Q: What does r2SCAN give for oxygen-doped SiGe (F-43m) with a dopant concentration of 7.3×10²⁰ atoms/cm³ (3.12% of the germanium replaced) (ordered alloy, periodic array of neutral dopants, at the undoped r2SCAN lattice, site symmetry mm2) (remark: not checked against measurements)?
A: The linear lattice strain per unit dopant concentration is -4.55 Å³ and the calculated shift in band-gap energy when only the dopants' lattice strain is included is -0.015 eV.